the reaction MoI4(g) + 10/3 SiH3CH3(g) → MoSi2(s) + 4/3 SiI3CH3(g) + 4 H2(g) + 2 CH4(g) by ωB97M-V with measured sublimation enthalpies and rev-vdW-DF2's formation energy of the solid (remark: this method missed its lab check) -> enthalpy change of the reaction at 298 K -5.24 eV
reaction MoH2Cp2(g) + 16 N2H4(g) → Mo(s) + 10 HCN(g) + 22 NH3(g) by CCSD(T) with measured sublimation enthalpies -> enthalpy change of the reaction at 298 K -15.93 eV
reaction WOF₄(g) + CH₃OH(g) → W(s) + CO₂(g) + 4 HF(g) by CCSD(T) with measured sublimation enthalpies -> enthalpy change of the reaction at 298 K 2.04 eV
reaction Ru(chd)(CO)3(g) + 1/3 O3(g) → Ru(s) + C6H6(g) + 3 CO(g) + H2O(g), chd: 1,3-cyclohexadiene by ωB97M-V with measured sublimation enthalpies (remark: this method missed its lab check) -> enthalpy change of the reaction at 298 K -2.08 eV
reaction Sc(Me-amd)3(g) + SiH4(g) → ScSi(s) + 3 C2H4(g) + 6 HCN(g) + 13/2 H2(g), Me-amd: N,N'-dimethylacetamidinate by ωB97M(2) with measured sublimation enthalpies and rev-vdW-DF2's formation energy of the solid (remark: the same calculation in ωB97M-V missed its lab check) -> enthalpy change of the reaction at 298 K 11.88 eV
the reaction Ti(CH3)2Cp2(g) + 2 SiH3CH3(g) → TiSi2(s) + 14/3 CH3CCH(g) + 14/3 H2(g) by ωB97M(2) with measured sublimation enthalpies and rev-vdW-DF2's formation energy of the solid (remark: the same calculation in ωB97M-V missed its lab check) -> enthalpy change of the reaction at 298 K 7.70 eV
reaction Ni(Me-amd)2(g) + H2(g) → Ni(s) + 4 HCN(g) + 4 CH4(g), Me-amd: N,N'-dimethylacetamidinate by ωB97M-V with measured sublimation enthalpies (remark: this method missed its lab check) -> enthalpy change of the reaction at 298 K 0.95 eV